DFT results

Calculations on P2O5 (C2221) with DFT-r2SCAN yield a net magnetization of 0.00 μB per atom.
Calculations on Mg3CdTe4 (P-43m) with r²SCAN+rVV10 yield a modulus of rigidity of 13 GPa and a Young's modulus of elasticity of 36 GPa.
With DFT-r2SCAN, we obtain for SrTa₃Au (Pmma) a net magnetization of 0.00 μB per atom.
Calculations on Co₂Be (I4/mcm) with DFT-r2SCAN yield a formation enthalpy of -0.07 eV atom⁻¹.
With DD-r²SCANH, we obtain for Al₂O(P₂O₇) (Imm2) an offset of the lowest direct gap above the band gap computed with DD-r²SCANH of 0.09 eV.
Calculations on W2O5I2 (C2/c) with r²SCANh yield a formation enthalpy of -1.73 eV atom⁻¹.
Calculations on LiAgFeNbO₅ (Pca2₁) with DFT-HSE06 yield a theoretical minimum direct band gap of 2.90 eV.
With r²SCAN+U, we obtain for ordered Rb₀.₅Li₀.₅FeO₂ (P2₁/c) a formation enthalpy of -1.82 eV atom⁻¹.
Calculations on the (201) surface of KNaW2O6 (P4/mmm) with DFT-r2SCAN yield a surface energy of 1.13 J/m2.
Calculations on ZnBeWMoN₄ (R3m) with AFQMC on cohesion (against r²SCAN) yield an AFQMC correction to the cohesive energy of 0.19 eV atom⁻¹.
With r²SCAN+rVV10, we obtain for Zn₃NiTe₅ (P1) a cell volume per atom of 26.7 Å^3/atom.
With DFT-r2SCAN, we obtain for Co8Ni3 (C2/m) a modulus of rigidity of 99 GPa and a Young's modulus of elasticity of 258 GPa.
With the RPA on a reaction (on r²SCAN's orbitals), we obtain for pyrite-type PtP₂ (Pa3̄) (reaction: uptake_O2) an exothermicity of O₂ uptake (RPA) of 4.97 eV per molecule.
Experimentally, NiAl (Pm-3m) has a band gap of 0 eV (CsCl structure, metallic, no gap). With DFT-r2SCAN, we obtain for B2 NiAl (Pm3̄m) a theoretical bandgap of 0.00 eV.
With DFT-r2SCAN, we obtain for Ga₈BiAs₆N (F4̄3m) a ρ of 5.75 g/cm3, an energy relative to competing phases of 195 meV/atom, an atomization energy per atom of 3.17 eV atom⁻¹ and a DOS(EF) of 0.13 per eV per atom.
With DFT-HSE06, we obtain for GdAsO₃ (P6₃/mmc) a net magnetization of 0.00 μB per atom.
With DFT-r2SCAN, we obtain for Fe₈B₁₅C (P1) a formation enthalpy of -0.04 eV atom⁻¹.
With PET-MAD, harmonic, on a structure that the potential relaxed and DFT didn't, we obtain for SnNbF₆ (P4₂/nmc) a MLIP-predicted lowest ω_opt(Γ) (< 0 if imaginary) of 38 cm^-1, a maximum phonon frequency at Γ from a machine-learned interatomic potential (no NAC) of 576 cm^-1, a lowest cell-doubling zone-boundary phonon frequency (MLIP, imaginary modes shown as negative) of 22 cm^-1, a most negative phonon frequency (MLIP, 0 if no imaginary modes) of 0 cm^-1, a highest phonon frequency from a machine-learned interatomic potential of 576 cm^-1 and an average phonon frequency from a machine-learning interatomic potential of 266 cm^-1.
With r²SCAN+rVV10, we obtain for Bi₂SnTe₅ (C2) a cell volume per atom of 33.9 Å^3/atom.
Calculations on ZrTiO₃ (P1̄) with r²SCAN+U yield a net magnetization of 0.00 μB per atom.
Calculations on the Ba₃Sn₄Ge₂ (001) surface (Pnma) with DFT-r2SCAN yield an ionization energy of 3.23 eV.
Calculations on Hf3B (P-3m1) with DFT-r2SCAN yield a cell volume per atom of 17.8 Å^3/atom.
With DFT-r2SCAN, we obtain for RbKBa₅MgFe₄W₂O₁₉ (P6₃mc) a formation enthalpy of -2.49 eV atom⁻¹.
Calculations on KTl₈ScTe₆ (I4/m) with r²SCAN+rVV10 yield a bulk modulus B0 of 23 GPa.